DFT results

Sr3P4 (space group Fdd2) by hybrid DFT (HSE06) => calculated band gap 1.5 eV
Ge2Sb2Te5 (space group R-3m), start: r²SCAN by GW (G₀W₀@r²SCAN) => calculated band gap 0.7 eV [experiment: Ge2Sb2Te5 (hexagonal): optical gap = 0.5 eV (degenerate p-type, Burstein-Moss shifted)]
AgSiAs (space group R3m, No. 160) by DFT (r2SCAN) => calculated band gap 1.0 eV
WSn₂MgO₆ (space group R3, No. 146) by hybrid DFT (HSE06) => calculated band gap 2.0 eV